## Ni6Gd3Si4P2 in Immm
PBE+U results
largest local spin magnetic moment μ_spin: 6.910 Bohr magnetons

## Cd2MnS3 in I-4m2
optB86b-vdW results
largest local spin magnetic moment μ_spin: 4.004 Bohr magnetons

## ZnCoTe2 in P-4m2, -1.5% biaxial strain in the (001) plane
BLYP results
largest local spin magnetic moment μ_spin: 1.759 Bohr magnetons

## NiMnBr4 in P4/nbm
GGA-PBEsol results
remark: doubtful
largest local spin magnetic moment μ_spin: 4.403 Bohr magnetons